First-principles data

Sc3AsTe3 (P21/m), neutral As vacancy, 28-atom cell, from the pure elements / optB86b-vdW (remark: doubtful: it includes the strain energy of another functional's geometry) / formation energy: 3.73 eV
cubic FeSeS (No. 198), neutral point defect H_i, 24-atom simulation cell, with respect to the elemental phases / rMS-RPBEl (remark: doubtful: it includes the strain energy of another functional's geometry) / formation energy: 1.85 eV
orthorhombic Ir3Cr (No. 59), neutral point defect V_Ir (site 2 of 2), 32-atom supercell, Cr-rich conditions / PET-OMat-S (machine-learned potential) / formation energy: 2.21 eV
tetragonal Fe4ScSi2 (No. 136), neutral point defect Si_Fe, 28-atom simulation cell, with respect to the elemental phases / SevenNet-0 (machine-learned potential) / formation energy: -0.33 eV
orthorhombic Al2La2Ge (No. 63), neutral point defect V_La (12-fold site), 30-atom simulation cell, with respect to the elemental phases / DFT (LDA) (remark: doubtful: it includes the strain energy of another functional's geometry) / formation energy: 4.02 eV
monoclinic AgKRbP (No. 11), neutral point defect V_Ag, 32-atom simulation cell, with respect to the elemental phases / PET-OMat-S (machine-learned potential) (remark: doubtful: the cell isn't fully relaxed) / formation energy: 1.18 eV
tetragonal SnGaIr2Ba (No. 129), neutral point defect Sn_Ir (4-fold site), 30-atom simulation cell, with respect to the elemental phases / PET-MAD-S 1.6 (machine-learned potential) / formation energy: 0.43 eV
CaF2 (P-62m), neutral Ca vacancy (site 2 of 2), 27-atom cell, F-rich / r2SCAN+D3(BJ) (remark: doubtful: the cells may differ in a second way, such as a distortion that only some of them made, so their differences needn't come from the stated change) / formation energy: 1.23 eV